a-Ga-Zn-O (cation ratio Ga:Zn = 2:1), O atom (bonded to 2 Ga and 1 Zn; 2.87 Å from the defect) at interstitial H (charge -1; as a hydroxyl; nearest metals Zn at 2.3 Å, Ga at 2.4 Å, Ga at 2.5 Å, Ga at 2.7 Å and Ga at 2.8 Å) by HSE06 on r2SCAN geometries (remark: such values missed their lab check; a learned potential made the glass; metals trap two of the electrons; includes a lasting rearrangement of the glass) → ¹⁷O quadrupole coupling C_Q (eQV_zz/h) 5.21 MHz
baddeleyite-type hafnium(IV) oxide, pair made of a Lu atom occupying a Hf lattice site and a Nb atom occupying a Hf lattice site, defect charge of 0 by r²SCAN (remark: such values missed their lab check, which had only other elements) → Hf 4f XPS binding energy shift from the pristine host (initial-state approximation, one atom 3.1 Å away from the defect center) -0.11 eV
GaAs (F-43m), Sb on As's site at the As core of the perfect 60° dislocation, Burgers vector 1/2⟨110⟩, line along ⟨110⟩, glide plane (111), core structure: glide set, with a 5/7 ring and a single period, one defect per 16.0 Å of line by dielectric-dependent r2SCAN hybrid on r2SCAN geometries (remark: the same calculation in r2SCAN missed its lab check in Si) → binding energy to the dislocation in charge state 0 (positive = attractive) 0.39 eV
bulk CrF3 (R-3c), etch reaction CrF3(s) + CH4(g) → CrF2(CH3)(g) + HF(g) by rev-vdW-DF2//r2SCAN+rVV10 (remark: only r2SCAN+rVV10 has a lab check's verdict) → overall reaction energy per removed atom 4.19 eV